## CF4 in C2/c, at 2 GPa
r²SCAN+D3(BJ) results
remark: without LO-TO splitting
highest phonon wavenumber at q = 0 (without LO–TO splitting): 1302 cm^-1

## Zn8SSe7 in P3m1
MS1 results
remark: doubtful: it includes the strain energy of another functional's geometry
ΔH_f: -0.68 eV per atom

## Ru5InAl4 in P4/mmm
DFT-PBEsol results
V/N: 13.8 Å^3/atom

## BaNiBiO6 in P312
DFT-r2SCAN results
DOS within ~0.2 eV of E_F: 0.839 states/eV per atom
electron spin polarization in an energy window around E_F: -97.41 %
maximum spin magnetic moment on a single atom: 0.130 Bohr magnetons

## FeIn2SnO6 in R-3, spins alternating (10-11) planes
DFT-PBEsol results
V/N: 12.4 Å^3/atom

## ScHI2 in R3m
HSE06+D3(BJ) results
computed direct band gap: 3.078 eV
directional harmonic mean hole mass ⟨1/m_h*⟩⁻¹: 1.292 m0

## CBrN in R3m
PBEsol+D3 results
directional harmonic mean hole mass ⟨1/m_h*⟩⁻¹: 1.909 m0

## β-tellurium trioxide, -2.4% uniaxial strain along [0001], other dimensions held
DFT-PBEsol results
computed direct band gap: 1.635 eV

## C13H12Cl2N2OZn in P-1
r²SCAN+D3(BJ) results
remark: doubtful: the cell isn't fully relaxed
directional harmonic mean hole mass ⟨1/m_h*⟩⁻¹: 5.992 m0

## Hf5AlRh4 in P4/mmm
DFT-r2SCAN results
lattice parameter along the a axis: 3.350 Å
c lattice constant: 15.50 Å
mass density: 12.71 g cm⁻³
mean NN distance: 2.815 Å
shortest Al nearest-neighbour distance: 2.879 Å
maximum first-shell Al–neighbour separation r_max: 3.350 Å

## CoCu4Al7 in Cmm2, at 4 GPa
EAM (force field) results
V/N: 14.7 Å^3/atom

## MgZnHg4Se6 in Cm
PET-OMat-S+D3(BJ) (machine-learned potential) results
ΔH_f: -0.40 eV per atom

## Pd2Ge in P4/nmm
DFT (LDA) results
DOS within ~0.2 eV of E_F: 0.193 states/eV per atom

## Au2InGaSe2Te2 in C2
DFT-r2SCAN results
softest optical mode frequency at q = 0 (negative if unstable): -29.74 cm^-1

## Pt5PdZn4 in P4/mmm
DFT (LDA) results
computed band gap: 0.00 eV

## PdNi2CoIn2 in Cmmm
DFT-r2SCAN results
V/N: 17.1 Å^3/atom

## Hf2VWNi2Si6 in Cm
SevenNet-0 (machine-learned potential) results
remark: doubtful: it relaxed to a cell whose proportions differ from the given one's by over 8%
softest optical mode frequency at q = 0 (negative if unstable): -61.87 cm^-1

## NiCu4Al2 in R-3m, +0.8% uniaxial strain along [11-20]
DFT-r2SCAN results
V/N: 12.2 Å^3/atom

## Ga4As3Bi in P-43m
DFT-PBEsol results
V/N: 25.0 Å^3/atom

## Li4CuCl5 in R3m
DFT-r2SCAN results
V/N: 20.0 Å^3/atom

## SrCoCdGa2 in P4/mmm
TM results
589 nm reflectivity: 52.84 %
index of refraction n for 589 nm light: 4.076
extinction coefficient κ (λ = 589 nm): 2.968
index of refraction n for 193 nm light: 0.876
extinction coefficient κ (λ = 193 nm): 1.951

## Sr2PbSb2 in Cmc2_1
MACE-MPA-0 (machine-learned potential) results
incompressibility: 29 GPa

## Mg4ScAlO7 in P6_3/mmc
DFT (LDA) results
directional harmonic mean hole mass ⟨1/m_h*⟩⁻¹: 1.278 m0

## famatinite-type In3GaAs4
DFT-PBEsol results
elastic stiffness c44: 38.85 GPa
Poisson's ratio from the Hill-averaged bulk and shear moduli: 0.285
empirical Vickers hardness estimate: 4.451 GPa
speed of sound (longitudinal, polycrystalline): 4.206 km s⁻¹
polycrystalline shear wave velocity: 2.307 km s⁻¹
Debye temperature Θ_D from the average sound velocity: 256.0 K

## BaSrMg5Cu5 in Pmmm
DFT-r2SCAN results
ΔH_f: -0.02 eV per atom

## Pd2Rh2Cu in Cmcm
DFT-PBEsol results
Debye temperature Θ_D from the average sound velocity: 383.6 K

## SrMnSb2 in P4/nmm, +1.5% biaxial strain in the (001) plane
SCAN+rVV10 results
total magnetic moment per atom: 0.00 μB per atom

## Cd3Mg2Se4Te in R3m
DFT-PBEsol results
V/N: 28.6 Å^3/atom

## AgNiSn in F-43m
DFT-PBEsol results
DOS within ~0.2 eV of E_F: 0.518 states/eV per atom
average v_F: 8.348 10⁵ m/s
Hill-averaged shear modulus G_H: 27.04 GPa
VRH-averaged elastic modulus E: 75.08 GPa
elastic stiffness c11: 152.5 GPa
elastic stiffness c12: 91.36 GPa

## AuAlS2 in P4_2/m
DFT-PBEsol results
remark: doubtful: it relaxed to a cell whose proportions differ from the given one's by over 8%
elastic stiffness c13: 8.66 GPa
elastic stiffness c33: 72.94 GPa
elastic stiffness c44: 6.30 GPa
Poisson's ratio from the Hill-averaged bulk and shear moduli: 0.248
speed of sound (longitudinal, polycrystalline): 2.221 km s⁻¹
polycrystalline shear wave velocity: 1.286 km s⁻¹

## CrAl in Fd-3m, +1.5% biaxial strain in the (110) plane
DFT-r2SCAN results
total magnetic moment per atom: 0.00 μB per atom

## Ir2PtNi in P4/mmm
DFT-r2SCAN results
DOS within ~0.2 eV of E_F: 1.151 states/eV per atom
average v_F: 3.937 10⁵ m/s